Calculated properties

When tetragonal LiPd<sub>8</sub> (I4/mmm) is calculated with DFT-r2SCAN, the bulk modulus is 162 GPa.

We ran SevenNet-0 (machine-learned potential) on cubic AlCoMnPt (F-43m) and found that its bulk modulus is 182 GPa.

We ran MACE-MPA-0 (machine-learned potential) on CaMgCu2As2 (P-3m1) and found that its bulk modulus is 60 GPa.

We ran PET-OMAD-S (machine-learned potential) on trigonal Al<sub>5</sub>AsGaP<sub>5</sub> (P3m1) and found that its bulk modulus is 79 GPa.

We ran DFT-HSE06 on monoclinic GdO<sub>2</sub> (C2/m) and found that its bulk modulus is 144 GPa.

We ran PET-OMat-S (machine-learned potential) on Fe5WSi4 (P4/mmm) and found that its bulk modulus is 247 GPa.

When CrPtNi6 (P4/mmm) is calculated with PET-OMat-S (machine-learned potential), the bulk modulus is 196 GPa.

When tetragonal CoHf<sub>2</sub>Rh (P4/mmm) is calculated with DFT-r2SCAN, the bulk modulus is 185 GPa.

We ran PET-OMat-S (machine-learned potential) on TiTaIrNi5 (Pmm2) and found that its bulk modulus is 215 GPa.

When orthorhombic LaOSe (Cmce) is calculated with MACE-MPA-0 (machine-learned potential), the bulk modulus is 87 GPa.

When rhombohedral Cr<sub>3</sub>Hf<sub>2</sub>N<sub>7</sub>Ti<sub>2</sub> (R3m) is calculated with MACE-MPA-0 (machine-learned potential), the bulk modulus is 233 GPa.

When monoclinic CoIr<sub>2</sub>NiY<sub>2</sub> (C2/m) is calculated with MACE-MPA-0 (machine-learned potential), the bulk modulus is 150 GPa.